| Compound | Symmetry | System | Functional | (+/0) donor level above the valence band [eV] | (+/0) donor level below the conduction band [eV] | (0/−) acceptor level above the valence band [eV] | (0/−) acceptor level below the conduction band [eV] |
|---|---|---|---|---|---|---|---|
| Ca₂BiF | P2₁/c, #14 | Hᵢ | r²SCAN+rVV10 with HSE06 band edges | 0.38 | 1.18 | 0.47 | 1.09 |